Crystal; Space group; Functional; Result
tetragonal AlRuScZr; P4mm, #99; r²SCAN; bulk modulus 125 GPa
FeNi3; I4/mmm; r²SCAN; bulk modulus 210 GPa
rhombohedral Mn3Na4S8Ti; R-3m, #166; r2SCAN+SOC; spin magnetisation 0.15 T
La2Ni2Cu3; C2/m; r²SCAN; volume 18 Å³ per atom
triclinic C15H16ClNO2S; P-1, #2; r2SCAN+rVV10; "mean Bader basin volume (C) 10.1 Å³; mean Bader basin volume (H) 6.0 Å³; mean Bader basin volume (O) 16.9 Å³; mean Bader basin volume (N) 13.2 Å³; mean Bader basin volume (S) 5.7 Å³; mean Bader basin volume (Cl) 31.2 Å³"
tetragonal Ga5RuZr; P4/mmm, #123; r²SCAN; "permittivity at 633 nm (ε1) 0.70; permittivity at 633 nm (ε2) 18"
rhombohedral CuFeIr2; R-3m, #166; r²SCAN; volume 13 Å³ per atom
monoclinic H8KLaN4; C2/c, #15; HSE; "computed least direct gap 4.09 eV; computed band gap with spin-orbit coupling 4.02 eV"
monoclinic LiNb7O12; P21/c, #14; r2SCAN shifted to the HSE06 gap; "refractive index at long wavelengths 3.93; electronic permittivity 15.4; refractive index at 589 nm 2.69; birefringence at long wavelengths 0.797; birefringence at 589 nm 0.965; onset of direct absorption at 1 per μm 0.71 eV"
monoclinic F8H2RuTl; C2/m, #12; HSE; computed band gap 2.7 eV
trigonal Br2ClK3; P-3m1, #164; r2SCAN+rVV10; "mean Bader basin volume (K) 21.7 Å³; mean Bader basin volume (Br) 47.2 Å³; mean Bader basin volume (Cl) 40.4 Å³"
triclinic C16H19NO3; P-1, #2; r2SCAN+rVV10; "electron density of states mass 5.1 m_e; effective density of conduction states at 300 K 2.9e+20 per cm³; distance to the next conduction band 0.09 eV; hole mass 22 m_e; hole density of states mass 11 m_e; effective density of valence states at 300 K 9.6e+20 per cm³"
rhombohedral KO2Sc; R-3m, #166; r²SCAN; "elastic constant (C11) 237 GPa; elastic constant (C12) 66.1 GPa; elastic constant (C13) 42.4 GPa; elastic constant (C33) 211 GPa; elastic constant (C44) 49.9 GPa; elastic constant (C14) 8.8 GPa"
monoclinic NaO3RaTl; C2/c, #15; r2SCAN shifted to the HSE06 gap; "refractive index at long wavelengths 2.06; electronic permittivity 4.25; refractive index at 589 nm 2.18; birefringence at long wavelengths 0.096; birefringence at 589 nm 0.105; onset of direct absorption at 1 per μm 2.53 eV"
C11H7ClO3; P-1; r2SCAN+rVV10; formation energy -0.2 eV per atom
tetragonal Mo5V4W; P4/mmm, #123; r²SCAN; "field gradient Vzz (W) 0.65 ×10²¹ V/m²; field gradient's asymmetry (W) 0.00"